DFT results

With PET-MAD-S 1.6+D3(BJ) (machine-learned potential), we obtain for IF (Cmcm) (remark: doubtful: it relaxed to a cell whose proportions differ from the given one's by over 8%) a highest zone-centre vibration of the computed cell of 426.2 cm⁻¹. Calculations on Ga2ZnS4 (C2/m) (on the lattice of NiGa2S4) with r2SCAN+rVV10 yield a highest zone-centre vibration of the computed cell of 478.2 cm⁻¹. With PBEsol, we obtain for Ir3Hf (Pm-3m) a highest zone-centre vibration of the computed cell of 195.0 cm⁻¹, a Poisson's ratio (Hill average) of 0.271, a longitudinal speed of sound in a polycrystal of 5.073 km/s, a transverse speed of sound in a polycrystal of 2.844 km/s and an elastic Debye temperature of 381.5 K. Calculations on CaNbNO2 (I4cm) (on the lattice of SrNbNO2) with HISS yield a highest zone-centre vibration of the computed cell of 990.1 cm⁻¹. Calculations on GaN4 (P-1) with r2SCAN (remark: doubtful: a reported test of magnetic order or of stability may not show what is said of it) yield a highest zone-centre vibration of the computed cell of 1847 cm⁻¹. Calculations on ZnPbCdMgSe4 (I-4) with PET-OMAD-S+D3(BJ) (machine-learned potential) yield a highest zone-centre vibration of the computed cell of 281.2 cm⁻¹. With r2SCAN+D3(BJ), we obtain for Ga2TeSe2 (Cm) a highest zone-centre vibration of the computed cell of 297.5 cm⁻¹. Calculations on Ba2SrPbS4 (P2/m) with PBEsol yield a highest zone-centre vibration of the computed cell of 233.0 cm⁻¹.